Calculated properties

crystal & space group & system & functional & remark & result \\
\hline
(101)-oriented α-cristobalite SiO$_{2}$ with a single-silanol surface concentration of 4.9 × 10¹⁴ cm⁻² & - & Mo atom (in C4H13MoN2; bonded to H and 2 N, and to O of the surface) of the adsorbed product of the step O-Mo(NMe2)3* → O-MoH(NMe2)2* + MeN=CH2 (earlier: Mo(NMe2)4 binds at O-H and loses NMe2 as HNMe2), adsorption density 0.61 nm⁻² & HSE06 ΔSCF on r2SCAN+rVV10 geometries & its lab check passed, but had no case like this; not fully relaxed in its magnetic state; its calibration, in a metal, may not carry over; the product may have lower forms; less sure for a transition metal in a compound & core-level Mo 3d5/2 binding energy (from the vacuum level of the adsorbate-free surface, calibrated to one measured line) 235.46 eV \\
InGaZnO$_{4}$ in the amorphous state & - & In atom (with a share of the trapped electrons; neighbours O at 2.18, 2.19, 2.33, 2.35 and 2.49 Å; nearest metal In at 2.94 Å; 5.32 Å from the defect) at interstitial H (charge -1; as a hydroxyl; nearest metals Zn at 2.3 Å, Ga at 2.4 Å, Zn at 2.6 Å, Ga at 2.7 Å and Zn at 2.7 Å) & HSE06 ΔSCF on r2SCAN geometries & not checked against measurements; a learned potential made the glass; the structure isn't a minimum in HSE06; it may ionize in a larger cell; metals trap two of the electrons, and in HSE06 such forms are almost never as stable as charge +1; includes a lasting rearrangement of the glass; without the cell's charged background, about 0.2 eV higher per unit of positive charge & core-level In 3d binding-energy shift (relative to its element's mean in the defect-free film) -0.62 eV \\
HCl on Co/Si-terminated CoSi$_{2}$(110) & - & - & detailed balance with unit sticking on optB88-vdW//rev-vdW-DF2 & the same calculation in rev-vdW-DF2 missed its lab check on binding energies & log10 of the desorption rate constant in s⁻¹ (200 °C) 11.3; log10 of the desorption rate constant in s⁻¹ (300 °C) 11.7; log10 of the desorption rate constant in s⁻¹ (400 °C) 12.0 \\
a-TiO2 slab with 4.1 OH per nm² following Mo(CO)6 → Mo(CO)5(ads) + CO(g) & - & H2 adsorbed, A = 1.46 nm² per cell & transition-state theory on optB88-vdW//r2SCAN+rVV10 & not checked against measurements; one patch of a glass that a learned potential made & log10 of the rate constant of molecular desorption in s⁻¹ (150 °C) 12.5; log10 of the rate constant of molecular desorption in s⁻¹ (250 °C) 12.5; log10 of the rate constant of molecular desorption in s⁻¹ (350 °C) 12.5; log10 of the rate constant of molecular desorption in s⁻¹ (450 °C) 12.4 \\
W & #229 & B at a vacancy trap site, relative to the vacancy-free host, B adjacent to 5 W, B$_{2}$H$_{6}$ as B source and H$_{2}$ as by-product & RPBE on rescaled r2SCAN geometries & not checked against measurements & solution energy (without zero-point energy) 2.79 eV; solution energy (with zero-point energy from r2SCAN) 2.42 eV \\
SiClI* → SiI* + Cl* on the Si-terminated NiSi$_{2}$(111) surface & - & - & harmonic transition-state theory on RPBE//rev-vdW-DF2 & - & log10 of the forward rate constant in s⁻¹ (200 °C) 10.4; log10 of the forward rate constant in s⁻¹ (300 °C) 10.7; log10 of the forward rate constant in s⁻¹ (400 °C) 11.0; log10 of the backward rate constant in s⁻¹ (300 °C, per site at unit coverages) 8.1 \\
amorphous Ga-Zn mixed oxide with a molar Ga-to-Zn ratio of 1:5 & - & O atom (neighbours Zn at 1.91 Å (which has 3 O), Zn at 1.98 Å (4 O), Zn at 1.99 Å (4 O), Zn at 2.05 Å (4 O); 2.8 Å from the defect) at an O vacancy (charge +1; the missing O was bonded to 1 Ga and 2 Zn; nearest metals Ga at 1.7 Å, Zn at 1.9 Å, Zn at 2.0 Å, Ga at 3.1 Å and Zn at 3.2 Å) & r2SCAN meta-GGA & not checked against measurements; a learned potential made the glass; this form is never the stable one in HSE06 & isotropic ¹⁷O hyperfine coupling -31.2 MHz; principal ¹⁷O hyperfine value (smallest in size) -19.8 MHz; principal ¹⁷O hyperfine value (middle in size) -19.9 MHz; principal ¹⁷O hyperfine value (largest in size) -53.9 MHz \\
first intermediate in the aqueous cleavage of the Si-O bond of Si(OH)2-O in the ring Si(OH)2O(Si(OH)2O)3 (a cluster model of SiO2) by HF & - & 3 further explicit waters, etchant at 1 mol/L, associative path; at this point: adduct & ωB97M-V/SMD//B3LYP-D4 & - & Si-O Wiberg bond order (bond to the leaving group) 0.68; intrinsic atomic orbital charge on the central Si 1.94 e; intrinsic atomic orbital charge on the leaving O -1.02 e; Si-F Wiberg bond order (new bond) 0.50 \\